{"formula": "zirconium iron carbide ZrFeC₂", "sg": "P4/nmm", "xc": "hybrid DFT (HSE06)", "remark": "doubtful: a missing or small moment may come from starting with too little spin, or none", "DOS near E_F (about ±0.2 eV) [states/eV per atom]": 0.203}
{"formula": "Ti₂AuAl intermetallic", "sg": "I4/mmm", "xc": "WC", "DOS near E_F (about ±0.2 eV) [states/eV per atom]": 1.284, "mean Fermi speed [10⁵ m/s]": 2.992}
{"formula": "Co₆CuAg intermetallic", "sg": "Pmm2", "case": "under 2.5 GPa pressure", "xc": "hybrid DFT (HSE06)", "remark": "doubtful: the cells may be in different spin or electronic states, so their differences needn't come from the stated change", "DOS near E_F (about ±0.2 eV) [states/eV per atom]": 0.276, "spin polarization P close to the Fermi level [%]": -20.51, "maximum local spin moment [μ_B]": 2.158}
{"formula": "IrAg₇ intermetallic", "sg": "Fm3̄m", "case": "under 9 GPa pressure", "xc": "optB86b-vdW", "DOS near E_F (about ±0.2 eV) [states/eV per atom]": 0.400}